Calculations on a (110) film of IrV (about 8 Å thick) with DFT (LDA) yield a WF of 5.10 eV.
With DFT-PBE, we obtain for the (1 1 0) surface plane of BaLi4N2 (I41/amd) (slab thickness = 5.5 Å) a surface energy σ of 0.90 J/m².
With r²SCAN+D3(BJ), we obtain for a 2D sheet of ordered In0.5Ga0.5Se0.5Te0.5 (R3m) (2-layer) (remark: doubtful) an electron affinity of 4.52 eV.
Calculations on selenium on the sulfur site (SeS) in NbS2Sn (P63/mmc) (1 out of 16) with DFT (r2SCAN) yield a ΔE_sub of 0.55 eV.
With DFT (LDA), we obtain for the (0 0 1) surface plane of BiZn (Pbca) (slab thickness = 4.1 Å) an electron affinity of 3.72 eV.
With DFT-PBE, we obtain for GePdTi (P-62m) a density of states N(E) averaged over approximately EF ± 0.2 eV of 0.472 states/eV per atom.
With MACE-MPA-0+D3(BJ) (machine-learned potential), we obtain for WMoSSe3 (Cm) a volume of 19.7 A^3/atom.
With MACE-MPA-0 (machine-learned potential), we obtain for a sheet of Bi3Se4 (R-3m) (1 layer) (remark: doubtful: it includes the strain energy of another functional's geometry) an E_form of -0.35 eV/atom.
Calculations on a neutral H interstitial in rutile NiF2 (P42/mnm) (24-atom cell) with vdW-DF-cx (remark: doubtful) yield a total magnetization of the cell of 0.424 μB and a highest spin moment of any atom of 1.566 μB.
Calculations on a neutral carbon-site vacancy (VC) in C3GeSi4 (P-43m) (relative to the pure elements, supercell of 32 atoms) with DFT-PBE yield a formation energy of -0.87 eV.
With DFT-PBEsol, we obtain for CoFe3 (Immm) an E_form of -0.02 eV/atom.
With MACE-MPA-0 (machine-learned potential), we obtain for the (0 1 0) surface plane of MoNbW (Fmm2) (slab thickness = 9.0 Å) a surface energy σ of 2.79 J/m².